DFT results

With r2SCAN+rVV10, we obtain for the hafnium titanium antimonide HfTiSb (space group I4/mmm, tetragonal) a density of 9.67 g/cm³, a cohesive energy of 5.41 eV/atom and a states at Fermi level of 0.543 per eV per atom.
Calculations on the lithium calcium boride LiCaB (space group Pnma, orthorhombic) with r2SCAN meta-GGA yield a density of 1.52 g/cm³, a cohesive energy of 3.33 eV/atom and a states at Fermi level of 0.437 per eV per atom.
Calculations on Mg3SnI6Cl2 (space group P-3m1, trigonal) with r2SCAN+rVV10 yield a density of 4.23 g/cm³, an energy above competing phases of 71 meV/atom and a cohesive energy of 2.92 eV/atom.
Calculations on Y2MgCBr4 (space group R-3m, rhombohedral) with r2SCAN+rVV10 yield a density of 4.51 g/cm³, an energy above competing phases of 1 meV/atom and a cohesive energy of 4.63 eV/atom.
Experimentally, Ge2Sb2Te5 (trigonal, P-3m1) has a density of 6.35 g/cm³ (single crystal, X-ray density). With r2SCAN+D4, we obtain for Ge2Sb2Te5 (space group P3m1, trigonal) a density of 6.24 g/cm³ and an energy above competing phases of 24 meV/atom.
Calculations on the scandium niobium nickel phosphide ScNbNi2P16 (space group P312, trigonal) with r2SCAN meta-GGA yield a density of 3.96 g/cm³, a cohesive energy of 4.10 eV/atom and a states at Fermi level of 0.15 per eV per atom.
Calculations on the sodium chromium oxide NaCrO2 (space group I41/amd, tetragonal) with r2SCAN+U+rVV10 yield a density of 4.54 g/cm³ and an energy above competing phases of 224 meV/atom.
Experimentally, MgIn2S4 (spinel, Fd-3m) has a density of 4.132 g/cm³ (X-ray density). With r2SCAN meta-GGA, we obtain for the magnesium indium sulfide MgIn2S4 (space group P4122, tetragonal) a density of 4.07 g/cm³, an energy above competing phases of -7 meV/atom and a cohesive energy of 3.66 eV/atom.
With rev-vdW-DF2, we obtain for Lu2(NO2)Cl5 (space group P1) a density of 3.95 g/cm³ and an energy above competing phases of 91 meV/atom.
Calculations on Pd5InP (space group P4/mmm) with r2SCAN meta-GGA yield a density of 10.37 g/cm³, an energy above competing phases of -65 meV/atom, a cohesive energy of 4.36 eV/atom and a states at Fermi level of 0.15 per eV per atom.
Calculations on Li2PdPt intermetallic (space group P-6m2, hexagonal) with r2SCAN+rVV10 yield a density of 9.72 g/cm³, an energy above competing phases of 1 meV/atom, a cohesive energy of 3.94 eV/atom and a states at Fermi level of 0.29 per eV per atom.
With r2SCAN+rVV10, we obtain for the sodium aluminum telluride NaAlTe2 (space group Pna21, orthorhombic) a density of 4.02 g/cm³ and a cohesive energy of 3.26 eV/atom.
With r2SCAN meta-GGA, we obtain for AlSiSbTe (space group P3m1, trigonal) a density of 4.02 g/cm³, an energy above competing phases of 88 meV/atom and a cohesive energy of 3.46 eV/atom.
With r2SCAN+rVV10, we obtain for the magnesium beryllium tantalum nitride MgBe2Ta2N4 (space group R-3m, rhombohedral) a density of 9.49 g/cm³, an energy above competing phases of 116 meV/atom and a cohesive energy of 6.29 eV/atom.
With r2SCAN meta-GGA, we obtain for Hf6Co8Be15 intermetallic (space group Fm-3m, cubic) a density of 8.57 g/cm³, an energy above competing phases of 43 meV/atom, a cohesive energy of 4.86 eV/atom and a states at Fermi level of 0.42 per eV per atom.
Calculations on SiB3N3H4 (space group Cm, monoclinic) with r2SCAN+rVV10 yield a density of 1.47 g/cm³, an energy above competing phases of 16 meV/atom and a cohesive energy of 5.07 eV/atom.